Simulation summary

Within HSE06 on r2SCAN geometries, a Ga atom (bonded to 4 O; 2.89 Å from the defect) at an O vacancy holding one H (charge -1; as H on metal; the missing O was bonded to 3 In; nearest metals In at 1.6 Å, In at 2.1 Å, In at 2.2 Å, Ga at 2.9 Å and Ga at 3.5 Å) in amorphous InGaZnO4 generated with a cooling rate of 3 K/ps (remark: such values missed their lab check; a learned potential made the glass; metals trap two of the electrons, and in HSE06 such forms are almost never as stable as charge +1) is found to have a C_Q (e²qQ/h) of ⁷¹Ga of 10.3 MHz.